Computed values

1. MoRh2Al (P4/mmm), neutral Mo vacancy, 32-atom cell: TM N(E) within ~0.4 eV of EF 0.529 states/eV per atom
2. Ba2CuGa3Al4 (C222), Tl_{Ga} (5-fold site), substitution level 1/9: hybrid DFT (HSE06) N(E) within ~0.4 eV of EF 0.293 states/eV per atom
3. Y2PTe (R-3m), As_{P}, As doping level: 25%: optB88-vdW N(E) within ~0.4 eV of EF 0.363 states/eV per atom
4. Zr2TiVN4 (R3m), Fe_{V}, substitution level 1/4: DFT (r2SCAN) (remark: doubtful: the cells may be in different spin or electronic states, so their differences needn't come from the stated change) N(E) within ~0.4 eV of EF 0.394 states/eV per atom